First-principles data

r2SCAN ΔSCF gives a pair made of Ag incorporated on the Cd sublattice and Cl incorporated on the Te sublattice (Ag(Cd)–Cl(Te)) in CdTe (cadmium(II) telluride) (charge 0, atom: Te with 1 Ag at 2.71 Å and 3 Cd at 2.80 to 2.82 Å, 2.7 Å from the defect) (remark: such values missed their lab check, which had only other elements) a ΔBE(Te 3d) vs. defect-free bulk of -0.19 eV, an initial-state contribution to the Te 3d core-level shift relative to the perfect crystal of -0.21 eV and a final-state relaxation contribution to the Te 3d BE shift from the perfect-lattice value of 0.02 eV.
r2SCAN ΔSCF gives a pair made of Te incorporated on the P sublattice and a missing Ga atom (Te(P)–v(Ga)) in GaP (gallium monophosphide) (charge -2, atom: Te with 3 Ga at 2.61 Å, part of the defect) (remark: such values missed their lab check, which had only other elements; one k-point can split like atoms by about 0.3 eV) a Te 3d BE shift referenced to the tellurium-on-phosphorus defect with charge +1 of -1.33 eV, an initial-state contribution to the Te 3d core-level shift relative to substitutional Te on the P site in charge state +1 of -1.33 eV and a core-hole screening contribution to the Te 3d binding-energy shift with respect to substitutional Te_P with charge +1 of 0.00 eV.